{"compound": "AcNi2Ge", "space_group": "R-3m", "method": "r²SCAN with the coupling to phonons", "linear specific heat coefficient at the r2SCAN level [mJ/(mol K²)]": 7.30}